compound  case  method  crystal lattice energy calculated with HSE06 and the MBD van der Waals correction [kJ mol⁻¹]
alpha-phosphorus heptasulfide  scheme: MBD, parts: molecules  HSE06+MBD (on r2SCAN+rVV10's structures)  98.1